DFT results

Task: estimate the RPBE result for the (1 0 0) surface of Sc4GeSe3 [I4/mmm, #139].
Answer: adsorption energy of intact N2 (RPBE) -0.21 eV

Q: What does r2SCAN give for sapphire (Al2O3)?
A: The D_calc is 3.99 g/cm3, the energy above the convex hull of competing phases is -313 meV per atom and the cohesive energy is 6.45 eV per atom.
Experiment gives it a density of 3.98 g/cm³ (sapphire, 293 K) and a cohesive energy of 3052 kJ/mol (α, 0 K, from formation enthalpies).

Q: What does r2SCAN+rVV10 give for the (110) surface of Nb3Ir [Pm-3n]?
A: The surface energy σ is 3.2 J/m2.

Q: What does r2SCAN give for the (2 1 1) surface of V5SiC2 [I4/mcm, #140]?
A: The surface energy σ is 3.0 J/m2.

Q: What does r2SCAN give for the (3 1 0) surface of Sc4ZrN4 [I4/m, #87]?
A: The surface energy σ is 1.5 J/m2.

Q: What does HSEsol give for WN2 [P6422, #181]?
A: The calculated electronic band gap is 1.6 eV.

Task: estimate the r2SCAN+rVV10 result for Ta5S2 [I4/mmm, #139].
Answer: volume per atom 17 A^3/atom

Q: What does r2SCAN give for ZrTaN [P4/nmm, #129]?
A: The D_calc is 11.14 g/cm3, the energy above the convex hull of competing phases is 13 meV per atom, the cohesive energy is 7.44 eV per atom and the N(EF) is 0.59 per eV per atom.

Q: What does G0W0@r2SCAN (with r2SCAN's spin-orbit coupling added) give for Zr3SiO8 [I-42m, #121]?
A: The calculated smallest direct gap from G0W0 with spin-orbit coupling is 6.34 eV and the smallest vertical gap minus band gap by single-shot GW including spin-orbit effects is 0.20 eV.

Task: estimate the r2SCAN+rVV10 result for the (10-11) surface of ordered Cs0.25K0.75 [P63/mmc, #194].
Answer: electron work function 2.3 eV

Q: What does r2SCAN give for Nd2Mn3CuGe4 [P-4m2, #115]?
A: The D_calc is 7.19 g/cm3, the energy above the convex hull of competing phases is 13 meV per atom and the N(EF) is 0.44 per eV per atom.

Q: What does RPBE give for the (1 0 0) surface of V11Ge8 [Pnma, #62]?
A: The E_ads(N) from RPBE is -1.59 eV.

Q: What does r2SCAN+rVV10 give for the (0001) surface of Pd7Ag2 [P-31m, #162]?
A: The electron work function is 5.4 eV.

Q: What does r2SCAN+rVV10, against HSE06's band edges give for Bi substituting for Sn in Cd2SnSiAs4 [I-4, #82]?
A: The donor ionization energy ΔED from the conduction band edge is 0.32 eV, the deepest defect level measured from the nearest band edge is 0.32 eV, the defect luminescence band maximum is 0.49 eV and the classical energy barrier to non-radiative capture at the defect is 0.58 eV.

Q: What does r2SCAN+rVV10 give for AgZnGaS3 [Cm, #8]?
A: The volume per atom is 21 A^3/atom.

Task: estimate the r2SCAN, against HSE06's band edges result for Ga at an interstitial site in SnGe2O6 [C2/c, #15].
Answer: deepest defect level measured from the nearest band edge 1.74 eV

Q: What does r2SCAN give for the (1 0 0) surface of LiSm2IrO6 [P21/c, #14]?
A: The surface energy σ is 1.2 J/m2.

Task: estimate the r2SCAN result for the (11-23) surface of PmAg3Te3 [R-3].
Answer: surface energy σ 0.2 J/m2

Task: estimate the r2SCAN result for gallium dissolved at low concentration in A15 Cr.
Answer: change in supercell volume on replacing one chromium atom with gallium 1.6 Å^3

Q: What does HSE06 give for ordered Ga0.25Al0.75P [P-43m, #215]?
A: The calculated smallest valence-to-conduction band separation at the same k-point is 2.31 eV and the calculated E_gap with SO coupling is 2.28 eV.

Task: estimate the HSE06 result for Cu2ZnSnTe2Se2 [C2, #5].
Answer: calculated electronic band gap 0.6 eV

Q: What does r2SCAN+rVV10 give for ThRu3C [Pm-3m, #221]?
A: The net magnetization is 0.0 μB/atom.

Task: estimate the r2SCAN result for NaSmF4 [P1, #1].
Answer: D_calc 5.44 g/cm3 and energy above the convex hull of competing phases -28 meV per atom

Q: What does r2SCAN give for GaTi4N3 [P63/mmc]?
A: The compression modulus is 217 GPa.

Q: What does r2SCAN give for BaSr2PbF8 [I4/mmm, #139]?
A: The volume per atom is 17 A^3/atom.

Q: What does r2SCAN give for ScCu3Al2 [P63/mmc, #194]?
A: The heat of formation is -0.4 eV per atom.

Task: estimate the r2SCAN result for NaCaRhH6 [F-43m, #216].
Answer: volume per atom 10 A^3/atom

Task: estimate the r2SCAN+rVV10 result for 1T-TiSe2 [P-3m1].
Answer: G-modulus 25 GPa and elastic modulus 62 GPa

Q: What does r2SCAN give for the (0 1 0) surface of Pd4GaSi [Pmc21, #26]?
A: The electron work function is 4.5 eV.

Q: What does r2SCAN+rVV10 give for TlSbCl4 [P21/c, #14]?
A: The D_calc is 4.43 g/cm3, the energy above the convex hull of competing phases is 22 meV per atom and the cohesive energy is 2.84 eV per atom.

Task: estimate the r2SCAN result for the (0 0 1) surface of BiTh2N2 [I4/mmm, #139].
Answer: surface energy σ 1.0 J/m2

Q: What does r2SCAN give for Nb11Ga4 [P2/m, #10]?
A: The D_calc is 8.38 g/cm3, the energy above the convex hull of competing phases is 35 meV per atom, the cohesive energy is 5.74 eV per atom and the N(EF) is 0.74 per eV per atom.